DFT results

When the Br/Ge₂Si₃/methyl film carrying 1.2×10¹³ electrons/cm² is calculated with our DFT code (LDA, charged gate), the bandgap Stark shift is 163 meV and the capacitance equivalent thickness is 1.57 nm. We ran our DFT code (LDA, charged gate) on CH3|Ge4|Cl with 10×10¹² electrons per cm² and found that its bandgap Stark shift is -60 meV and its gate voltage is 1.96 V. When the H/H-terminated Si₂Ge₄ slab strained by −1.7% and carrying 15×10¹² excess electrons per cm² is calculated with our DFT code (LDA, rigid bands), the bandgap Stark shift is -184 meV. We ran our DFT code (LDA, rigid bands) on CH3|Si6|CN at −1% strain with 20×10¹² electrons per cm² and found that its bandgap Stark shift is -84 meV, its gate voltage is 2.98 V and its capacitance equivalent thickness is 1.79 nm. We ran Quantum ESPRESSO (PBE, charged gate) on H|Si2|Cl at −2.8% strain with 12×10¹² electrons per cm² and found that its bandgap Stark shift is -28 meV and its capacitance equivalent thickness is 1.65 nm. We ran our DFT code (LDA, rigid bands) on H|Si2|F at −1.7% strain with 15×10¹² electrons per cm² and found that its bandgap Stark shift is -28 meV. When H|Si2Ge2|H at +2.1% strain with 25×10¹² holes per cm² is calculated with VASP (PBE, rigid bands), the bandgap Stark shift is -111 meV. We ran Quantum ESPRESSO (PBE, charged gate) on CN|Ge1Si1Ge2Si1|F at −3% strain with 18×10¹² electrons per cm² and found that its bandgap Stark shift is -58 meV, its gate voltage is -2.01 V and its capacitance equivalent thickness is 1.75 nm. When p-type F/Si₃/CN (sheet carrier density 2e13 cm⁻², strain +2%) is calculated with our DFT code (LDA, rigid bands), the bandgap Stark shift is 12 meV, the gate voltage is -3.89 V and the capacitance equivalent thickness is 1.84 nm. We ran VASP (PBE, rigid bands) on Br|Ge2Si3|Br with 12×10¹² electrons per cm² and found that its bandgap Stark shift is 160 meV and its capacitance equivalent thickness is 1.52 nm. We ran VASP (PBE, rigid bands) on Cl|Si3Ge3|CN at +1% strain with 6×10¹² electrons per cm² and found that its bandgap Stark shift is -188 meV. When H/Si₁Ge₂Si₁/CH3 (strain +1%, 1.9E13 electrons/cm²) is calculated with Quantum ESPRESSO (PBE, charged gate), the bandgap Stark shift is -9 meV, the gate voltage is 2.48 V and the capacitance equivalent thickness is 1.65 nm. When H|Si2Ge1|CH3 at +0.5% strain with 5×10¹² holes per cm² is calculated with VASP (PBE, rigid bands), the bandgap Stark shift is -100 meV and the capacitance equivalent thickness is 1.86 nm. When H|Si4|Cl at +0.5% strain with 17×10¹² electrons per cm² is calculated with VASP (PBE, rigid bands), the bandgap Stark shift is -77 meV. We ran DFT-r2SCAN on F|Ge2|F at +1.5% strain with 15×10¹² electrons per cm² and found that its bandgap Stark shift is -9 meV. We ran VASP (PBE, rigid bands) on H|Si2Ge1|CN at +2% strain with 20×10¹² electrons per cm² and found that its bandgap Stark shift is -107 meV and its capacitance equivalent thickness is 1.72 nm. We ran our DFT code (LDA, rigid bands) on the Br/Si₃/H slab at electron sheet density n_s = 1.2×10¹³ cm⁻² and found that its bandgap Stark shift is 33 meV and its capacitance equivalent thickness is 1.48 nm. When Br|Si4|Cl with 20×10¹² holes per cm² is calculated with DFT-r2SCAN, the bandgap Stark shift is -33 meV, the gate voltage is -2.24 V and the capacitance equivalent thickness is 1.41 nm. When H|Si4|H at −2% strain with 9×10¹² electrons per cm² is calculated with our DFT code (LDA, rigid bands), the bandgap Stark shift is -26 meV and the capacitance equivalent thickness is 1.78 nm. When H|Si4|Br at +1.5% strain with 17×10¹² electrons per cm² is calculated with our DFT code (LDA, rigid bands), the bandgap Stark shift is -88 meV, the gate voltage is 1.75 V and the capacitance equivalent thickness is 1.76 nm. We ran our DFT code (LDA, charged gate) on CCH|Si1Ge2Si1|H at +0.5% strain with 4×10¹² holes per cm² and found that its bandgap Stark shift is -25 meV, its gate voltage is 0.913 V and its capacitance equivalent thickness is 2.17 nm. When Br/Si₄/H at an electron density of 4.5×10¹² cm⁻² is calculated with our DFT code (LDA, charged gate), the bandgap Stark shift is 32 meV, the gate voltage is 0.0181 V and the capacitance equivalent thickness is 1.58 nm. When CN|Si1Ge1|H at −2% strain with 15×10¹² electrons per cm² is calculated with our DFT code (LDA, rigid bands), the bandgap Stark shift is -50 meV, the gate voltage is -2.10 V and the capacitance equivalent thickness is 1.73 nm. We ran our DFT code (LDA, rigid bands) on H|Ge4|H at −2.5% strain with 4.5×10¹² electrons per cm² and found that its bandgap Stark shift is -27 meV, its gate voltage is 1.33 V and its capacitance equivalent thickness is 2.22 nm. We ran VASP (PBE, rigid bands) on the F/Si₃/H stack with a 2D electron concentration of 6e12 cm⁻² and found that its bandgap Stark shift is 29 meV and its capacitance equivalent thickness is 1.92 nm. When H|Ge4|H at +0.8% strain with 18×10¹² holes per cm² is calculated with Quantum ESPRESSO (PBE, charged gate), the bandgap Stark shift is -34 meV and the gate voltage is -1.25 V. When CH3|Ge1Si1|H at +0.9% strain with 16.5×10¹² holes per cm² is calculated with VASP (PBE, rigid bands), the bandgap Stark shift is 36 meV. We ran VASP (PBE, rigid bands) on H/Si₅/H (strain +1.5%, 1.6e13 e⁻/cm²) and found that its bandgap Stark shift is -53 meV. When CN|Si3Ge1|H with 20×10¹² holes per cm² is calculated with our DFT code (LDA, charged gate), the bandgap Stark shift is -116 meV. When CN|Ge2Si1|H at −0.48% strain with 6×10¹² holes per cm² is calculated with VASP (PBE, rigid bands), the bandgap Stark shift is 71 meV, the gate voltage is -4.54 V and the capacitance equivalent thickness is 1.87 nm. We ran our DFT code (LDA, charged gate) on H|Si1Ge2Si1|NC at −2% strain with 19×10¹² electrons per cm² and found that its bandgap Stark shift is -49 meV, its gate voltage is 2.36 V and its capacitance equivalent thickness is 1.62 nm. When Br|Si3|Br with 12.5×10¹² holes per cm² is calculated with VASP (PBE, rigid bands), the bandgap Stark shift is -24 meV, the gate voltage is -1.52 V and the capacitance equivalent thickness is 1.48 nm.